Formula, Space group, Method, E_f [eV/atom]
InGaPAs, Pmc21, DFT (LDA), -0.27